Simulation summary

DFT-r2SCAN run on HgPb7Te8 [#47] finished: lattice constant a = 4.585 Å, lattice constant b = 6.507 Å, lattice constant c = 18.28 Å
DFT-r2SCAN run on BaGa4O7 [C2/c], N substituting for O (site 3 of 4), 1 in 14 finished: lattice constant a = 13.65 Å, lattice constant b = 9.485 Å, lattice constant c = 5.799 Å, mean distance from the doped site to its 2 nearest neighbours = 1.870 Å, change in volume per atom = 1.097 %
DFT-r2SCAN run on Ga8P5Sb3 [#146] finished: lattice constant a = 9.901 Å, lattice constant c = 12.16 Å
DFT-r2SCAN run on RhSnZr6 [#200], Au_Rh, 1 in 4 finished: lattice constant a = 5.534 Å, mean distance from the doped site to its 12 nearest neighbours = 3.115 Å, change in volume per atom = 0.620 %
r2SCAN+D3(BJ) run on Ta3Te2 [#139] finished: lattice constant a = 3.469 Å, lattice constant c = 18.38 Å, density = 11.99 g/cm³, mean distance to the nearest neighbour = 2.876 Å, mean spacing of the layers = 9.188 Å
DFT-r2SCAN run on In3AlP2Sb2 [Fmm2] finished: lattice constant a = 8.609 Å, lattice constant b = 8.688 Å, lattice constant c = 12.27 Å
DFT-r2SCAN run on Ca6IrAg5 [C2/m], Cd substituting for Ag (next to 8 Ca), 1 in 15 finished: lattice constant a = 5.110 Å, lattice constant b = 15.38 Å, lattice constant c = 7.344 Å, mean distance from the doped site to its 8 nearest neighbours = 3.193 Å, change in volume per atom = 0.458 %
DFT-HSE06 run on B2CaGeO6 [#148] finished: lattice constant a = 4.703 Å, lattice constant c = 15.71 Å
DFT-r2SCAN run on Sc2RhGa3 [P63/mmc], Zn substituting for Ga, 1 in 18 finished: lattice constant a = 5.245 Å, lattice constant c = 8.358 Å, mean distance from the doped site to its 12 nearest neighbours = 2.817 Å, change in volume per atom = -0.188 %
DFT-r2SCAN run on delta-Al3Ni2, Hg_Al (11-fold site), 1 in 18 finished: lattice constant a = 4.012 Å, lattice constant c = 4.924 Å, mean distance from the doped site to its 11 nearest neighbours = 2.739 Å, change in volume per atom = 1.571 %
DFT-r2SCAN run on InSTi2 [#166] finished: lattice constant a = 3.398 Å, lattice constant c = 21.33 Å
DFT-PBEsol run on AgGdMg2 [#139], Sn_Mg, 1 in 16 finished: lattice constant a = 4.943 Å, lattice constant c = 7.023 Å, mean distance from the doped site to its 8 nearest neighbours = 3.056 Å, change in volume per atom = 0.587 %
DFT-r2SCAN run on Cr2RuV3 [#123] finished: lattice constant a = 2.921 Å, lattice constant c = 8.813 Å, density = 7.906 g/cm³, mean distance to the nearest neighbour = 2.515 Å, shortest distance between two atoms = 2.495 Å
DFT-r2SCAN run on body-centered cubic W, Y_W, 1 in 32 finished: lattice constant a = 3.183 Å, mean distance from the doped site to its 8 nearest neighbours = 2.827 Å, change in volume per atom = 1.450 %
DFT-r2SCAN run on Ag2HgS2SnTe2 [#5] finished: lattice constant a = 13.76 Å, lattice constant b = 6.087 Å, lattice constant c = 6.089 Å
DFT-r2SCAN run on Cd3HgTe4 [#38] finished: lattice constant a = 4.658 Å, lattice constant b = 9.283 Å, lattice constant c = 13.07 Å
DFT-r2SCAN run on Al6CoNi4Rh [#25] finished: lattice constant a = 2.912 Å, lattice constant b = 5.749 Å, lattice constant c = 8.608 Å
DFT-HSE06 run on Cl3FK2V [#71], S_Cl (next to 1 V), 1 in 15 (remark: not the ground state) finished: lattice constant a = 4.120 Å, lattice constant b = 5.000 Å, lattice constant c = 16.17 Å, mean distance from the doped site to its nearest neighbour = 2.232 Å, change in volume per atom = -0.552 %
DFT-r2SCAN run on Ag4AlIn3Sr2 [#115] finished: lattice constant a = 4.611 Å, lattice constant c = 11.56 Å
DFT-HSE06 run on NaTl2CrCl6 [P-3m1] finished: lattice constant a = 7.109 Å, lattice constant c = 6.822 Å, density = 3.873 g/cm³, mean distance to the nearest neighbour = 2.573 Å, shortest distance between two atoms = 2.359 Å
DFT-r2SCAN run on Cu2PSe4 [#121], I_Se, 1 in 20 finished: lattice constant a = 5.711 Å, lattice constant c = 9.850 Å, mean distance from the doped site to its 3 nearest neighbours = 2.632 Å, change in volume per atom = 1.950 %
DFT-PBEsol run on Ga4Mn [#166], Fe_Ga, 1 in 24 finished: lattice constant a = 7.773 Å, lattice constant c = 4.775 Å, mean distance from the doped site to its 2 nearest neighbours = 2.431 Å, change in volume per atom = -0.807 %
DFT-HSE06 run on C4Si3Ti [#8] finished: lattice constant a = 11.55 Å, lattice constant b = 3.136 Å, lattice constant c = 5.487 Å, density = 3.417 g/cm³, mean distance to the nearest neighbour = 1.896 Å, β of the conventional cell = 118.3 °
DFT-r2SCAN run on AlAs3In4P2 [#1], Hg_In (site 2 of 4), 1 in 12 finished: lattice constant a = 4.176 Å, lattice constant b = 5.951 Å, lattice constant c = 11.10 Å, mean distance from the doped site to its 4 nearest neighbours = 2.584 Å, change in volume per atom = -0.225 %
DFT-r2SCAN run on AuBiLa [#194], In_Au, 1 in 12 finished: lattice constant a = 4.829 Å, lattice constant c = 17.18 Å, mean distance from the doped site to its 7 nearest neighbours = 3.142 Å, change in volume per atom = 0.952 %
DFT-r2SCAN run on Cu2C3S3 [P-1], Pb substituting for S (site 1 of 3), 1 in 12 finished: lattice constant a = 3.888 Å, lattice constant b = 8.299 Å, lattice constant c = 8.617 Å, mean distance from the doped site to its nearest neighbour = 2.273 Å, change in volume per atom = 2.726 %
DFT-r2SCAN run on In2N3Ti5 [#166], Ge_In, 1 in 8 finished: lattice constant a = 3.051 Å, lattice constant c = 49.00 Å, mean distance from the doped site to its 12 nearest neighbours = 2.971 Å, change in volume per atom = -1.212 %
DFT-r2SCAN run on Sr3Ni4Cu4 [I-42m], Co substituting for Cu, 1 in 12 finished: lattice constant a = 7.392 Å, lattice constant c = 7.388 Å, mean distance from the doped site to its 4 nearest neighbours = 2.372 Å, change in volume per atom = 0.148 %
DFT-r2SCAN run on AsCaFRh [#129] finished: lattice constant a = 4.023 Å, lattice constant c = 8.190 Å, density = 5.937 g/cm³, mean distance to the nearest neighbour = 2.400 Å, shortest distance between two atoms = 2.364 Å
DFT-PBEsol run on O5TaV [#26] finished: lattice constant a = 3.417 Å, lattice constant b = 5.426 Å, lattice constant c = 11.78 Å
DFT-r2SCAN run on In2Pd3PtY2 [#156], Cd_In (next to 6 Pd), 1 in 8 finished: lattice constant a = 4.570 Å, lattice constant c = 8.951 Å, mean distance from the doped site to its 6 nearest neighbours = 2.765 Å, change in volume per atom = -0.070 %
DFT-HSE06 run on Li2MgN2Zn [#160] finished: lattice constant a = 3.473 Å, lattice constant c = 16.98 Å, density = 3.695 g/cm³, mean distance to the nearest neighbour = 2.093 Å, shortest distance between two atoms = 2.067 Å